Calculated properties

Task: estimate the r2SCAN result for K<sub>2</sub>MgV<sub>4</sub>O<sub>12</sub> (space group #198).
Answer: energy of formation -2.59 eV per atom

Task: estimate the PBEsol result for Ti<sub>4</sub>AlC<sub>2</sub>P (space group #187).
Answer: resistivity at 300 K 23.1 μΩ cm

Task: estimate the isotropic Eliashberg theory in PBEsol result for AgTaS<sub>2</sub> (space group #187).
Answer: superconducting temperature by isotropic Eliashberg theory 0.7 K

Q: What does r2SCAN give for Y<sub>2</sub>Cu<sub>6</sub>Zn<sub>11</sub> (space group #166)?
A: The density is 7.63 g/cm³, the energy above competing phases is 24 meV/atom, the cohesive energy is 2.76 eV/atom and the states at Fermi level is 0.34 per eV per atom.

Q: What does r2SCAN give for Ba<sub>2</sub>MgF<sub>6</sub> (space group #64)?
A: The volume is 14.8 Å³ per atom.

Q: What does r2SCAN+rVV10 give for CdAu<sub>2</sub>Se<sub>4</sub> (space group #81)?
A: The net moment is 0.00 μB per atom.

Task: estimate the r2SCAN, harmonic result for niobium iron antimonide half-Heusler (element: Sb).
Answer: lowest optical phonon at Γ (negative if imaginary) by r2SCAN 209 cm⁻¹, highest phonon at Γ without the LO shift by r2SCAN 266 cm⁻¹, lowest phonon among the waves that double the cell (negative if imaginary) by r2SCAN 104 cm⁻¹, most imaginary phonon (negative, or 0 if there is none) by r2SCAN 0 cm⁻¹, top of the phonon spectrum by r2SCAN 358 cm⁻¹ and mean phonon frequency by r2SCAN 205 cm⁻¹

Task: estimate the r2SCAN+rVV10 result for Na<sub>2</sub>PdH<sub>4</sub> (space group #139).
Answer: volume 12.7 Å³ per atom

Task: estimate the r2SCAN result for Cs<sub>2</sub>LuF<sub>5</sub> (space group #44).
Answer: energy of formation -3.65 eV per atom

Q: What does HSE06 give for Cs<sub>2</sub>BiNb<sub>5</sub>O<sub>15</sub> (space group #100)?
A: The energy of formation is -2.51 eV per atom.

In the lab, InCl (P213) shows a cohesive energy of 2.95 eV per atom. In the lab, InCl (phase not stated) shows a density of 4.19 g/cm³ (cubic).
Q: What does r2SCAN+rVV10 give for InCl (space group Fm-3m)?
A: The density is 3.96 g/cm³, the energy above competing phases is 96 meV/atom and the cohesive energy is 2.89 eV/atom.

Q: What does PBEsol give for Ca<sub>2</sub>Al<sub>5</sub>Si (space group #123)?
A: The net moment is 0.00 μB per atom.